## C2H6O2N4 in P21/c, monoclinic
r²SCAN+rVV10 results
E above hull: 226 meV/atom
E_coh: 4.23 eV atom⁻¹
ρ: 1.80 g/cm3

## BaCaLa2Pt intermetallic in P4/mmm, tetragonal
r²SCAN results
energy width ΔE of the hyperbolic window: 0.00 eV
mean ε2 over 800–2500 nm (interband only, no Drude term): 30

## manganese indium aluminum sulfide (MnInAlS4) in I-4, tetragonal
r²SCAN + SOC results
magnetocrystalline anisotropy constant: 0.018 MJ/m³
MCA energy: 0.018 meV per magnetic atom

## YAg6Zn6 in Immm
r²SCAN results
4d-projected local density of states at the Fermi level per eV per yttrium atom: 1.23
4d-projected local density of states at the Fermi level per eV per silver atom: 0.048
3d-projected local density of states at the Fermi level per eV per zinc atom: 0.007

## Ag3Zn2Al intermetallic in Cmmm, orthorhombic
r²SCAN results
colour parameter L*: 84
CIELAB a* (+ red, − green): -1
b* (CIELAB color): -1
chroma C*: 2

## ScNiRh2 intermetallic in P4/mmm, tetragonal
r²SCAN results
ε2 at 3 eV excluding the intraband (Drude) term: 16
ε2 at 5 eV excluding the intraband (Drude) term: 7.7

## Ni3Ag5 intermetallic in Cmmm, orthorhombic
r²SCAN results
logarithmic derivative of the magnetic moment with respect to volume: 3.38
bulk modulus: 127 GPa

## Sc8GaSn2 intermetallic in C2/m, monoclinic
r²SCAN results
first-neighbor distance r(Sc–Ga): 2.73 Å
first-neighbor distance r(Sc–Sn): 2.92 Å

## VFePd4 intermetallic in Pmmm, orthorhombic
r²SCAN results
computed bandgap energy: 0.00 eV

## Li6FeO6 in R-3
r²SCAN+U results
formation energy from the elements: -1.77 eV atom⁻¹

## TaNbGe in Pnma
r²SCAN results
first-neighbor distance r(Ta–Ge): 2.59 Å
first-neighbor distance r(Nb–Ge): 2.68 Å

## Mg2P2Se6 in R-3, rhombohedral
r²SCAN+rVV10 shifted to the HSE06 gap results
direct absorption onset at α = 1 μm⁻¹: 3.43 eV
computed absorption onset energy minus bandgap: 0.42 eV
direct absorption onset at α = 10 μm⁻¹: 3.70 eV
direct contribution to the absorption coefficient at 589 nm: 0.00 per μm
ideal solar cell efficiency for a 0.5 μm thick absorber with direct absorption only: 2.0 %